Computed values

compound & space group & functional & density of states within about 0.2 eV of the Fermi energy [states/eV per atom] & G_VRH [GPa] & isotropic Young's modulus in the Voigt–Reuss–Hill (VRH) scheme [GPa] & c11 [GPa] & c12 [GPa] & c13 [GPa] \\
\hline
Ir-Rh compound Ir5Rh4 & I4/mmm, no. 139 & PBEsol & 0.985 & 212.1 & 528.8 & 656.1 & 151.0 & 237.4 \\